Simulation summary

Task: estimate the r²SCAN+SOC result for neutral In_{Bi} (next to 8 Bi and 4 Ca) in tetragonal Ca2InBi5 (I4/mmm, #139) (32-atom cell, chemical potentials of the pure elements) (remark: doubtful).
Answer: E_form -0.4 eV

Task: estimate the N12 result for a neutral Sn vacancy (5-fold site) in Pb2CdSn3S6 (P-1) (36-atom cell, from the pure elements) (remark: doubtful: it includes the strain energy of another functional's geometry).
Answer: E_form 0.9 eV

Task: estimate the PET-OMAD-S (machine-learned potential) result for a neutral Sn vacancy (site 5 of 5) in Sn5Ge4Si (Cm) (30-atom cell, from the pure elements).
Answer: E_form 2.0 eV

Q: What does r2SCAN give for neutral Vac_{Cr} (14-fold site) in orthorhombic Nb4WCr3N4 (Amm2, #38) (24-atom cell, chemical potentials of the pure elements)?
A: The E_form is 3.0 eV.

Task: estimate the PBEsol result for neutral Ba_{i} in trigonal BaIrPdO6 (P312, #149) (27-atom cell, chemical potentials of the pure elements) (remark: doubtful).
Answer: E_form -3.7 eV

Q: What does r2SCAN give for neutral Ga_{In} in orthorhombic In2Ga3N5 (Imm2, #44) (30-atom cell, chemical potentials of the pure elements)?
A: The E_form is -1.0 eV.

Q: What does HSE06 give for a neutral Sr vacancy in SrGe2O5 (P-1) (48-atom cell, from the pure elements) (remark: doubtful: it includes the strain energy of another functional's geometry)?
A: The E_form is 10.5 eV.

Task: estimate the GAM result for neutral Vac_{Pt} (site 1 of 2) in orthorhombic TaPt (Pmma, #51) (24-atom supercell, Ta-rich conditions) (remark: doubtful: it includes the strain energy of another functional's geometry).
Answer: E_form 3.6 eV

Task: estimate the r2SCAN result for neutral Vac_{Pt} in cubic MoCo4Pt (F-43m, #216) (24-atom cell, chemical potentials of the pure elements) (remark: doubtful).
Answer: E_form 3.1 eV

Task: estimate the PBEsol result for neutral Vac_{S} in rhombohedral Cs3PS3 (R3m, #160) (28-atom cell, chemical potentials of the pure elements).
Answer: E_form 2.3 eV

Task: estimate the vdW-DF3-opt2 result for neutral Vac_{S} (site 5 of 7) in triclinic TaW3S7Te (P1, #1) (24-atom cell, chemical potentials of the pure elements) (remark: doubtful: it includes the strain energy of another functional's geometry).
Answer: E_form 3.5 eV

Task: estimate the HSE06 result for neutral Va_{V} in rhombohedral Zr2V3Al (R-3m, #166) (24-atom cell, chemical potentials of the pure elements) (remark: doubtful: it includes the strain energy of another functional's geometry).
Answer: E_form 1.2 eV